Calculated properties

We ran rev-vdW-DF2//r²SCAN+rVV10 on the reaction O(surface) + 2 HBr(g) → 2 Br(surface) + H2O(g) on initially bare bixbyite Y2O3(111), after replacing 3.1 O per nm² by 2 Br each (1.94 nm² cell) (remark: not checked against measurements; a rebuilt layer, which a real surface needn't reach) and found that its average reaction energy from zero to this coverage is -2.85 eV and its mean energy of reaction for raising the coverage from 1.5 per nm² to this value is -2.25 eV.
We ran PBEsol on r²SCAN geometries on one additional Ca atom in an sp²-bonded amorphous BN network (charge: 0, configurational average over supercells) (remark: not checked against measurements; the glass is a bond-switching model; the guest binds to a flaw of the glass in some cells; a lower path may be missing) and found that its diffusion barrier for 10 Å of travel starting at the global-minimum site is 2.42 eV.
We ran DFT-HSE06 on the scandium-lanthanum pair (Sc_Hf–La_Hf) in HfZrO4 in No. 7 (polar orthorhombic phase, Hf and Zr in alternate (001) planes, charge -1, spin 1/2, about C1 symmetry, nucleus: O with 1 O at 2.08 Å, 1 Zr at 2.09 Å, 1 Sc at 2.10 Å and 1 La at 2.31 Å, with the most spin) (remark: this charge is never the stable one) and found that its p-projected spin magnetization within the atom's PAW sphere is 0.460 electrons.
When the [As(C2H4NO2)2(OH)] species in an aqueous medium (seesaw, singlet, ligand bound by 2 amine N and 1 carboxyl O; ligand, in any protonation state: glycinate) is calculated with B3LYP-D4/C-PCM with no outer waters, the O-H bond distance (most positive H) is 1.015 Å, the ZPVE is 405.9 kJ mol⁻¹ and the coordination number of arsenic is 4.
When Mg on Ga's site next to Zn on Ga's site in wurtzite GaN in P63mc (net spin 1 μB at charge -1 and 0 μB at charge -2) is calculated with r²SCAN + one-dimensional multiphonon theory with HSE06 coupling (remark: the pair isn't bound at some charges; from an extrapolated curve; other routes probably dominate; such values missed their lab check badly, and real capture can be far faster), the direct non-radiative multiphonon capture cross-section for holes at room temperature, defect initially in charge state -2 is 2.1e-14 cm².
When boron incorporated on the bismuth sublattice in BiSbTe3 in No. 10 (alloy with ordered site occupancies) is calculated with r²SCAN+rVV10 with HSE06 band edges (remark: a further charge may be stable; this method missed its lab check), the sole stable charge state is 0.00 e.
When the asymmetric 37° grain boundary (-3 1 5)/(7 -3 -8) in L10 TiAl is calculated with DFT-r2SCAN (remark: without spin, though a magnetic state lies lower), the excess volume divided by interface area, δV is 0.26 Å, the smallest distance between two Al atoms is 2.51 Å, the closest Al-Ti approach is 2.54 Å and the smallest distance between two Ti atoms is 2.64 Å.
We ran HISS on the sodium-carbon pair (Na_i–C_Si) in diamond cubic Si in No. 227 (spin-polarized, total moment 1 μB at charge state 0 and 0 μB at charge state -1) (remark: one charge is never the lowest (negative U); the pair isn't bound at some charges) and found that its generalised configuration coordinate offset ΔQ between the 0 and -1 charge states is 3.41 amu^½ Å and its maximum ionic displacement between the 0 and -1 charge states is 0.52 Å.
When an initially pristine (10-10) surface of β-Si3N4 in which 4.5 nitrogen atoms per nm² have each been exchanged for 3 Br (1.32 nm² surface cell) is calculated with r²SCAN+rVV10 (remark: a rebuilt layer, which a real surface needn't reach), the mean Bader charge before modification of surface Si bonded to 1 Br of the added atoms is 3.12 e, the q_Si from Bader analysis, averaged over surface Si with 1 bonded added Br, after modification is 3.12 e, the mean interatomic distance, prior to modification, along the Si–N back bonds that stay intact, for surface Si binding 1 added Br is 1.651 Å and the mean bond distance from surface Si carrying 1 added Br to its back-bonded N neighbors, intact bonds, after modification is 1.740 Å.
We ran rev-vdW-DF2 on the reaction Ir(C2H4)2Cp(g) + 11/4 O3(g) → Ir(s) + 3/4 CpH(g) + 2 C2H4(g) + 5/4 CO2(g) + 11/4 O2(g) + 1/4 H2O(g) (remark: this method missed its lab check, putting depositions too far uphill) and found that its E_elec(products) − E_elec(reactants) is -9.38 eV, its ΔG_rxn (200 °C, each gas at 1 bar) is -11.81 eV, its ΔG_rxn (300 °C, each gas at 1 bar) is -12.30 eV and its ΔG_rxn (400 °C, each gas at 1 bar) is -12.78 eV.
When HBr adsorbed on hydroxylated α-Al2O3(0001), with 5.1 terminal OH and 5.1 bridging OH per nm² (0.73 intact molecules per nm²) is calculated with RPBE-D3//r²SCAN+rVV10 (remark: not checked against measurements; at best metastable, as a reacted form is lower in r2SCAN+rVV10), the E_ads (negative for stable adsorption) is -0.26 eV.
When the reaction Si-O + NH3 → Si-NH2 + H-O of one molecule with one Si-O bond in B-doped silica glass with B/Si = 4/15 (simulated as Si30B8O72) (pre-reaction complex at a representative 1.61 Å Si–O bond, attacked Si coordinated by 4 O, leaving O by 2 Si at 148° to that bond) is calculated with r²SCAN+rVV10 (remark: the glass is a bond-switching model), the Bader charge on the attacked Si atom is 3.28 e, the atoms-in-molecules (AIM) net charge of the leaving oxygen is -1.64 e, the Bader charge on the N atom of the molecule is -1.17 e and the Bader charge q(H) of the transferred atom is 0.40 e.
We ran DFT-HSE06 on an O vacancy plus H close to the interface between Al2SiO5 and the (0001) face of GaN (Al2SiO5/GaN interface #1 (Ga-polar, (0001)), 0.8 Å on the amorphous Al2SiO5 side) (remark: one site in one model; not checked against measurements) and found that its binding energy of H referenced to interstitial H (2.8 Å into the amorphous Al2SiO5), Fermi energy at the CBM of GaN, positive = bound is 0.68 eV.
When interstitial Ta in ScAl7N8 in Cm (an ordered alloy) is calculated with G₀W₀@r²SCAN + r²SCAN relaxation energies (remark: a lower state may be missing; not converged with the cell's size; spin-orbit coupling matters here, and is left out; less sure for a partly filled d or f shell; the host's gap may be too narrow; not checked against measurements), the (0/−1) level relative to the valence band maximum is 4.78 eV.
When the titanium-silicon pair (Ti_Zr–Si_Zr) in baddeleyite (ZrO2) (charge -1, spin 1/2, about C1 symmetry, nucleus: Si with 4 O at 1.64 to 1.71 Å and 1 Ti at 2.84 Å, part of the defect, 2.84 Å from the atom with the most spin) is calculated with PBEsol on HSE06 geometries, the Voronoi spin population of the atom is 0.002 electrons.
We ran rev-vdW-DF2 on an ordered monolayer of the carboxylic acid C13H10O2 (R-COOH → RCOO* + ½ H2, R = biphenyl-4-yl) on bare NiAl(110) (4.33 molecules per nm², 2 per cell) (remark: this kind of calculation missed its lab check; such changes were mostly too negative) and found that its work function shift relative to the uncoated surface is -2.05 eV.
When breakdown of Ru(C2H5)Cl3 already adsorbed on Al/Ru-terminated RuAl(110) into RuCl3* and C2H5* is calculated with RPBE//rev-vdW-DF2 (remark: this method puts whole depositions too far uphill), the energy of reaction with all species adsorbed separately is 0.52 eV.
Experiment gives TiO2 (phase not stated) a defect level above the valence band of 750 meV (for N, acceptor, N 2p states) and a defect level above the valence band of 700 meV (for N, acceptor, N 2p states). We ran DFT-HSE06 on nitrogen incorporated on the oxygen sublattice in anatase TiO2 in No. 141 (spin-polarized, total moment 1 μB at charge state 0 and 0 μB at charge state -1) (remark: one charge is never the lowest (negative U)) and found that its (0/−1) level relative to the valence band maximum is 1.71 eV and its (0/−1) level's depth below the conduction band minimum is 1.97 eV.
We ran rev-vdW-DF2 on the band of the antisymmetric C-H stretch of CH3 bonded to C (4 modes per cell) at the reacting site after the step O-H* + SiMe3(NEt2) → O-SiMe2(NEt2)* + CH4 on a-SiO2 surface at a coverage of 4.1 OH/nm² (cell area 1.5 nm²) (remark: such values missed their lab check in r2SCAN+rVV10; one small patch, and a learned potential made the glass; the product may have lower forms) and found that its intensity-weighted centroid of the harmonic frequencies is 3016 cm-1.
When a Zn atom (bonded to 4 O; 3.80 Å from the defect) at interstitial H (charge -1; as a hydroxyl; nearest metals Zn at 2.2 Å, In at 2.4 Å, In at 2.6 Å, Zn at 2.7 Å and Zn at 2.8 Å) in amorphous In-Ga-Zn oxide (In:Ga:Zn = 2:1:3) is calculated with HSE06 on r²SCAN geometries (remark: such values missed their lab check; a learned potential made the glass; it may ionize in a larger cell; metals trap two of the electrons, and in HSE06 such forms are almost never as stable as charge +1), the ⁶⁷Zn C_Q is 23.0 MHz.
We ran DFT-PBEsol on an individual B atom on the (0001) surface of Hf and found that its adatom–Hf bond length (shortest) at the most stable site is 2.22 Å, its height above the topmost atom of the clean surface at the most stable adsorption site is 1.02 Å, its size of the adatom's Hirshfeld spin moment at its lowest-energy binding site is 0.00 μB and its ΔE(hcp − fcc) is -0.408 eV.
When an O atom (neighbours Ga at 1.92 Å (which has 3 O), In at 2.10 Å (6 O), In at 2.12 Å (6 O); 3.14 Å from the defect) at an O vacancy with one H 3.3 Å away (charge -1; as H on metal; the missing O was bonded to 2 Ga and 1 Zn; the metals nearest to the vacant site are Ga at 1.6 Å, In at 2.0 Å, Ga at 2.2 Å, Zn at 3.3 Å and In at 3.7 Å) in non-crystalline In–Ga–Zn oxide with [In]:[Ga]:[Zn] = 10:1:1 is calculated with HSE06 ΔSCF on r²SCAN geometries (remark: not checked against measurements; a learned potential made the glass; it may ionize in a larger cell; metals trap two of the electrons, and in HSE06 such forms are almost never as stable as charge +1; includes a lasting rearrangement of the glass; without the cell's charged background, about 0.2 eV higher per unit of positive charge), the O 1s core-level binding energy shift relative to the O average in the defect-free film is -0.42 eV.
We ran ωB97X-D3(BJ) on the encounter complex of the gas-phase protolysis Nb(N(CH3)2)5 + HCOOH → Nb(N(CH3)2)4(HCOO) + HN(CH3)2 (multiplicity = 1) and found that its ΔS with respect to the free reactants at 298 K and 1 bar is -170.0 J/(mol K) and its Hirshfeld fragment charge (first reactant) is 0.14 e.
We ran HSE06 on r²SCAN geometries on an O atom (bonded to 4 Zn; 2.87 Å from the defect) at an O vacancy holding one H (charge +1; as H on metal; the missing O was bonded to 2 In and 2 Zn; nearest metals Zn at 2.0 Å, Zn at 2.0 Å, In at 2.2 Å, In at 2.9 Å and Zn at 3.2 Å) in amorphous In-Zn oxide (In:Zn = 1:5) (remark: such values missed their lab check; a learned potential made the glass) and found that its nuclear quadrupole coupling constant C_Q of ¹⁷O is -1.95 MHz.
When the gas-phase reaction CF2C(OH)CHC(CF3)OH → CF2C(O)CHC(CF3)OH + H is calculated with a collision-limit estimate on r²SCAN-D4//PBE0-D3(BJ) with Lindemann falloff (remark: not checked against measurements), the log10 of an upper bound on the rate constant in s⁻¹ at 300 °C, in 100 Pa of N2 is -7.8.
When the reaction Rh(hfac)(CO)2(g) + 7/8 O2(g) → Rh(s) + 5/4 CF4(g) + 23/4 CO(g) + HF(g) (hfac: hexafluoroacetylacetonate) is calculated with RPBE//rev-vdW-DF2 (remark: this method missed its lab check, putting depositions too far uphill), the E_elec(products) − E_elec(reactants) is -0.32 eV, the ΔG_rxn (200 °C, each gas at 1 bar) is -5.25 eV, the ΔG_rxn (300 °C, each gas at 1 bar) is -6.18 eV and the ΔG_rxn (400 °C, each gas at 1 bar) is -7.10 eV.
We ran optB88-vdW//rev-vdW-DF2 on the reaction Si2Cl6* → SiCl2SiCl3* + Cl* on Si-terminated IrSi(011) (axes b < a < c) precovered with 3.8 PF3 per nm² (surface cell area 1.57 nm²) (remark: the same calculation in rev-vdW-DF2 missed its lab check on clean surfaces' barriers; the saddle has no imaginary mode on a rigid slab; the saddle is mainly another motion than the bond's breaking) and found that its activation energy from the adsorbed reactant is 1.35 eV, its energy of the activated complex relative to the reactant in the gas phase is 0.59 eV and its ΔEa,app (covered − clean), with gas-phase reference states is 0.60 eV.
When gaseous In(SH)3 (name: tris(sulfanyl)indium) is calculated with binary-encounter-Bethe (BEB) theory on G0W0 levels//ωB97X-D3(BJ) (remark: not checked against measurements), the total ionisation cross section σ_ion for 10 eV electrons is 0.0314 Å², the total ionisation cross section σ_ion for 12 eV electrons is 1.30 Å², the total ionisation cross section σ_ion for 15 eV electrons is 3.83 Å², the total ionisation cross section σ_ion for 20 eV electrons is 7.91 Å², the total ionisation cross section σ_ion for 30 eV electrons is 12.9 Å² and the total ionisation cross section σ_ion for 50 eV electrons is 16.3 Å².
We ran DFT-PBEsol on the band of the bend of OH bonded to Ga and In (mixed with the antisymmetric deformation of SiH3 bonded to O; umbrella of SiH3 bonded to O; the higher in wavenumber of 2 such; one mode per cell) at the reacting site after the step O-H* + SiH3(NiPr2) → O-SiH3* + HNiPr2 on a-InGaZnO4 surface at a coverage of 6.9 OH/nm² (cell area 1.2 nm²) (remark: not checked against measurements; one small patch, and a learned potential made the glass; the product may have lower forms) and found that its IR intensity per cell with the field normal to the surface is 19 km/mol.
When the vacancy-nitrogen pair (Vac_Ga–N_O) in monoclinic Ga2O3 (with the Ga site 4-coordinated by O (⟨d⟩ = 1.84 Å) and the O site 3-coordinated by Ga (⟨d⟩ = 1.87 Å), net spin moment 1 μ_B at q = +1, 2 μ_B at q = 0, q = +1 metastable) is calculated with DD-r²SCAN (remark: it has rearranged away from the named sites; the same atoms are lower as another defect; one charge is never the lowest (negative U); one vibration describes it poorly; from an extrapolated curve; such values missed their lab check), the Huang–Rhys S of the final charge state 0 after a vertical transition at the geometry of charge state +1 is 95.
When V_Ga near the interface of SiO2 on the polar faces of Al0.25Ga0.75N (in Al0.25Ga0.75N, 3.9 Å from interface 2 (Al0.25Ga0.75N (000-1), N face, against SiO2), 4 N neighbours) is calculated with HISS (remark: one site in one model; the defect moves or rebonds away from this site; includes a wider rearrangement of the stack; not converged with the cell's size; the same calculation in HSE06 missed its lab check), the effective U for charge state +3 is 0.90 eV.
We ran binary-encounter-Bethe (BEB) theory on Hartree-Fock orbitals with an ωB97M-V threshold on gaseous TeH(NHtBu) (name: (tert-butylamido)hydridotellurium) (remark: not checked against measurements) and found that its total ionisation cross section σ_ion for 10 eV electrons is 0.582 Å², its total ionisation cross section σ_ion for 12 eV electrons is 1.45 Å², its total ionisation cross section σ_ion for 15 eV electrons is 3.30 Å², its total ionisation cross section σ_ion for 20 eV electrons is 7.28 Å², its total ionisation cross section σ_ion for 30 eV electrons is 12.9 Å² and its total ionisation cross section σ_ion for 50 eV electrons is 17.3 Å².